HSE06 on r2SCAN geometries gives an O atom (bonded to 4 In at 2.10 to 2.22 Å) in a-In-Zn-O (cation ratio In:Zn = 5:1) (defect-free, melt-quenched sample 4) (remark: such values missed their lab check; a learned potential made the glass; the sign means little, as η is near 1) an oxygen-17 quadrupolar coupling C_Q of 1.79 MHz.